{"formula": "W (110), bare", "case": "reaction MoOCl4 → MoOCl3* + Cl* at a full inhibitor layer of trimethoxy(propyl)silane (bound by Si(nPr)(OMe)3 → SiC5H13O2* + CH2O* + ½ H2; 2.0 per nm²), 1.48 nm² cell, gas at 10 Pa", "xc": "transition-state theory on rev-vdW-DF2//r2SCAN+rVV10", "remark": "not checked against measurements; a product has no bond to the surface, and might desorb; each molecule is taken to wait as the bound ion; the inhibitors move aside, over an unknown barrier; with estimated vibrations", "log10 of the reverse rate constant in s⁻¹ (400 °C)": 9.3}
{"formula": "amorphous Al2O3 with 7.2 OH/nm²", "case": "reaction OctPO3H2 → C8H18O3P* + H* (by O-H scission; OctPO3H2 = octylphosphonic acid), 2.22 nm² cell, gas at 10 Pa", "xc": "transition-state theory on optB88-vdW//r2SCAN+rVV10", "remark": "r2SCAN+rVV10 missed its lab check on sticking probabilities; one patch of a glass that a learned potential made; other bonds change too; the slab has a lower form", "log10 of the reverse rate constant in s⁻¹ (250 °C)": 7.5}
{"formula": "amorphous SiO2 with 4.1 OH per nm²", "case": "reaction C4H10O3P* + H* → BuPO3H2 at a full inhibitor layer of butylphosphonic acid (bound by BuPO3H2 + OH* → PC4H10O3* + H2O; 3.4 per nm²), 1.45 nm² cell", "xc": "transition-state theory on HSE06-D3(BJ)//r2SCAN+rVV10", "remark": "r2SCAN+rVV10 missed its lab check on layers' densities and losses; one patch of a glass that a learned potential made; other bonds change too; the slab has a lower form", "log10 of the reverse rate constant in s⁻¹ (250 °C)": 0.2, "Arrhenius activation energy of desorption of the gaseous product (250 °C) [eV]": 2.78, "log10 of the rate constant of desorption of the gaseous product in s⁻¹ (250 °C)": -6.4}
{"formula": "amorphous HfO2 with 6.7 OH per nm²", "case": "reaction O-H* + Hf(NEtMe)4 → O-Hf(NEtMe)3* + HNEtMe (Hf(NEtMe)4 = tetrakis(ethylmethylamido)hafnium) at a full inhibitor layer of aniline (bound by aniline + OH* → C6H6N* + H2O; 4.2 per nm²), 1.19 nm² cell, gas at 10 Pa", "xc": "transition-state theory on ωB97M-V//r2SCAN+rVV10", "remark": "not checked against measurements; a surface atom is drawn up, over an unknown barrier; an unconfirmed saddle; one patch of a glass that a learned potential made; with estimated vibrations", "log10 of the reverse rate constant in s⁻¹ (250 °C)": -0.4, "log10 of the reaction probability per collision (250 °C)": -22.7}
{"formula": "Ru (0001), bare", "case": "reaction C4H11OSi* + H2O → SiMe3(OMe) + OH* at a full inhibitor layer of methoxytrimethylsilane (bound by SiMe3(OMe) → SiC4H11O* + ½ H2; 2.5 per nm²), 1.57 nm² cell, gas at 10 Pa", "xc": "transition-state theory on rev-vdW-DF2//r2SCAN+rVV10", "remark": "r2SCAN+rVV10 missed its lab check on layers' densities and losses; some of the layer's molecules broke further as it was packed", "log10 of the reverse rate constant in s⁻¹ (250 °C)": 6.6, "Arrhenius activation energy of desorption of the gaseous product (250 °C) [eV]": 0.59, "log10 of the rate constant of desorption of the gaseous product in s⁻¹ (250 °C)": 12.7, "log10 of the reaction probability per collision (250 °C)": -7.1}